WMoSe2Te2, neutral W-on-Mo antisite in a sheet, 36-atom cell by HSE => E_vac − E_VBM 5.2 eV
WSeTe in Pmmn, 2D sheet, 2-layer stack by DFT-LDA => E_vac − E_VBM 4.9 eV
(100)-oriented FeTlSe2 surface in C2/m, 10.3 Å slab by HISS (remark: not the ground state; doubtful) => E_vac − E_VBM 4.5 eV
(100)-oriented HgLiFrSe2 surface in I-4m2, 4.4 Å slab by HSE => E_vac − E_VBM 5.3 eV
(11-20)-oriented AlGa2BAs4 surface in R3m, 3.9 Å slab by r2SCAN+D4 => E_vac − E_VBM 5.7 eV
(001)-oriented TiLu2O5 surface in Cmcm, 10.3 Å slab by SCAN+rVV10 => E_vac − E_VBM 4.7 eV
Pb4CdTe5, (100) film, about 8 Å thick ({322} on the underlying cubic axes), with Se for the outermost Te by GGA-PBEsol => E_vac − E_VBM 4.6 eV
(001)-oriented TiBaO3 surface in C2/m, 12.1 Å slab by r²SCAN => E_vac − E_VBM 6.3 eV
(101)-oriented ZnBaSe2 surface in P42/m, 4.3 Å slab by GGA-PBEsol => E_vac − E_VBM 5.1 eV
Li2BrI in I-42d, (110) surface, 8.6 Å film by HSE => E_vac − E_VBM 7.4 eV
Bi2NiF8, neutral F monovacancy (VF) (next to 2 Ni) in a sheet, 33-atom host supercell by HISS => E_vac − E_VBM 5.0 eV
(001)-oriented TiSe2 surface in Fd-3m, 5.0 Å slab by HISS => E_vac − E_VBM 6.3 eV